Simulation summary

| formula | system | functional | remark | QCC C_Q for In-115 [MHz] |
|---|---|---|---|---|
| a-InGaZnO4 (low density, 5.53 g/cc) | In atom (bonded to 6 O; to 5 O without the defect; 3.20 Å from the defect) at interstitial H (charge -1; as a hydroxyl; nearest metals Ga at 2.3 Å, Ga at 2.4 Å, Ga at 3.0 Å, Ga at 3.0 Å and Ga at 3.1 Å) | LAK on r2SCAN geometries | such values missed their lab check, which had only other elements; a learned potential made the glass; metals trap two of the electrons, and in HSE06 such forms are almost never as stable as charge +1; includes a lasting rearrangement of the glass | 174 |